DFT results

- argutite (germanium dioxide), substitutional Pt impurity at the Ge site, charge +1, spin 1/2, about D2h symmetry, nucleus: Ge with 6 O at 1.85 to 1.92 Å, 3.48 Å from the atom with the most spin, mean of 4 alike: HSE (remark: the isotropic part lacks core polarization) isotropic ⁷³Ge hyperfine constant 2.06 MHz, anisotropic ⁷³Ge hyperfine coupling constant b (A∥ = a + 2b) -0.05 MHz
- diamond-cubic germanium [#227], substitutional Co dopant, at the measured lattice, charge -1, spin 1, about C3v symmetry, nucleus: Ge with 1 Co at 2.39 Å and 3 Ge at 2.44 to 2.46 Å, 2.39 Å from the atom with the most spin: HSE (remark: sensitive to the k-mesh; rough, as it's sensitive to the k-mesh; the isotropic part lacks core polarization) isotropic ⁷³Ge hyperfine constant 9.93 MHz, anisotropic ⁷³Ge hyperfine coupling constant b (A∥ = a + 2b) 4.72 MHz